formula & symmetry & system & theory & remark & isotropic ⁹¹Zr HFCC [MHz] \\
\hline
monoclinic ZrO2 & P2_1/c, monoclinic & Ru substituting for Zr (Ru_Zr), charge -3, spin 1/2, about C1 symmetry, nucleus: Zr with 7 O at 1.98 to 2.30 Å, 3.65 Å from the atom with the most spin & PBEsol on HSE06 geometries & hardly checked against measurements for such a metal; this charge is never the stable one; the isotropic part is numerically unsure by about 3 MHz; the isotropic part lacks core polarization & 2.93 \\